1. (101) surface of α-cristobalite SiO2 with a single-silanol density of 4.9 nm⁻², Y atom (in C12H14Y; bonded to 10 C, and to 2 O of the surface) of the adsorbed product of the step O-H* + Y(MeCp)3 → O-Y(MeCp)2* + MeCpH, surface coverage 0.61 nm⁻²: PBEsol ΔSCF on r²SCAN+rVV10 geometries (remark: its lab check passed, but had no case like this; its calibration, in a metal, may not carry over; the product may have lower forms; less sure for a transition metal in a compound) Y 3d5/2 core ionization energy (relative to the vacuum level of the surface with no adsorbate, calibrated using one experimental peak) 162.05 eV